Calculated properties

When TiNbGaAl (space group Pmmm) is calculated with r²SCAN, the interband imaginary permittivity ε″ at 0.5 eV is 45, the interband imaginary permittivity ε″ at 0.75 eV is 46, the interband imaginary permittivity ε″ at 1 eV is 37, the interband imaginary permittivity ε″ at 1.25 eV is 28, the interband imaginary permittivity ε″ at 1.5 eV is 21 and the interband imaginary permittivity ε″ at 2 eV is 15. We ran r²SCAN on YbPd$_2$Si$_2$ (space group I4/mmm) and found that its interband imaginary permittivity ε″ at 3 eV is 6.3 and its interband imaginary permittivity ε″ at 5 eV is 7.0. When MgHf2Cu2 (space group P4/mbm) is calculated with r²SCAN, the interband imaginary permittivity ε″ at 0.5 eV is 45, the interband imaginary permittivity ε″ at 0.75 eV is 52, the interband imaginary permittivity ε″ at 1 eV is 50, the interband imaginary permittivity ε″ at 1.25 eV is 34, the interband imaginary permittivity ε″ at 1.5 eV is 25 and the interband imaginary permittivity ε″ at 2 eV is 20. We ran r²SCAN on Ir$_5$CuZn$_6$ (space group Cmmm) and found that its interband imaginary permittivity ε″ at 0.5 eV is 85, its interband imaginary permittivity ε″ at 0.75 eV is 41, its interband imaginary permittivity ε″ at 1 eV is 24, its interband imaginary permittivity ε″ at 1.25 eV is 19, its interband imaginary permittivity ε″ at 1.5 eV is 17 and its interband imaginary permittivity ε″ at 2 eV is 16. We ran r²SCAN on SrCaAu3 (space group Cmcm) and found that its interband imaginary permittivity ε″ at 3 eV is 6.6 and its interband imaginary permittivity ε″ at 5 eV is 4.5. When La2Ag2Sn (space group P4/mbm) is calculated with r²SCAN, the interband imaginary permittivity ε″ at 3 eV is 11 and the interband imaginary permittivity ε″ at 5 eV is 5.0. We ran r²SCAN on Sc$_3$Ni$_2$PdGa$_3$ (space group P-62m) and found that its interband imaginary permittivity ε″ at 0.5 eV is 26, its interband imaginary permittivity ε″ at 0.75 eV is 36, its interband imaginary permittivity ε″ at 1 eV is 29, its interband imaginary permittivity ε″ at 1.25 eV is 21, its interband imaginary permittivity ε″ at 1.5 eV is 17 and its interband imaginary permittivity ε″ at 2 eV is 23. When Ca$_2$Ir$_4$Ga$_3$Ge (space group P-4m2) is calculated with r²SCAN, the interband imaginary permittivity ε″ at 3 eV is 11 and the interband imaginary permittivity ε″ at 5 eV is 5.6.